Computed values

Compound, Case, Functional, Remark, Result
gas-phase Ir(acac)(CO)₂ + HBr → IrBr(CO)₂ + Hacac, "Hacac: acetylacetone (enol), acac: acetylacetonate", ωB97M-V//ωB97X-D3(BJ), this method missed its lab check on transition metals' reaction enthalpies, "ΔH_r(T = 298 K) 72.7 kJ/mol; ΔG_rxn (100 °C, 1 bar) 50.9 kJ/mol; ΔG_rxn (200 °C, 1 bar) 45.0 kJ/mol; ΔG_rxn (300 °C, 1 bar) 39.3 kJ/mol; ΔG_rxn (400 °C, 1 bar) 33.7 kJ/mol"
diamond cubic Si, "complex formed by chromium at an interstitial site and a gold substitutional, charge 0, spin 3/2, about C3v symmetry, nucleus: Si with 3 Si at 2.35 to 2.36 Å, 1 Au at 2.50 Å and 1 Cr at 2.69 Å, 2.69 Å from the atom with the most spin, mean of 3 alike", PBEsol on HSE06 geometries, may be spin-contaminated; sensitive to the k-mesh; the isotropic part lacks core polarization, ²⁹Si isotropic hf coupling (A_xx + A_yy + A_zz)/3 23.1 MHz; axial spin-dipolar term b of the ²⁹Si A-tensor (A∥ = a_iso + 2b) 3.71 MHz
"In-Ga-Zn oxide (amorphous, 1:4:1 metal atomic ratio)", "O atom (bonded to 2 Ga and 1 Zn; 2.95 Å from the defect) at interstitial H (charge -1; as H on metal; nearest metals Ga at 1.7 Å, Zn at 1.9 Å, Zn at 2.6 Å, Ga at 3.1 Å and Ga at 3.3 Å)", r2SCAN meta-GGA, "not checked against measurements; a learned potential made the glass; usually not the lowest form at this charge; without the cell's charged background, about 0.2 eV higher per unit of positive charge; with the core hole its sign may differ", "initial-state ΔBE(O 1s) vs. the O mean in the defect-free film -0.36 eV; O 1s binding energy shift in the initial-state approximation, relative to the same atom without the defect -0.17 eV"
amorphous AlOF, "ligand transfer F* + SiHCl(CH3)2 → H* + SiFCl(CH3)2, which hands H to a top Al atom (originally bonded to 4 F and 2 O), 1.39 nm² cell", r2SCAN+rVV10, one site of one small amorphous model; the starting site has a lower form, Bader charge of the reacting Al atom at the transition state 2.59 e; Bader charge of the reacting F atom at the transition state -0.90 e; Bader charge of the reacting Si atom at the transition state 2.96 e; Bader charge of the reacting H atom at the transition state -0.72 e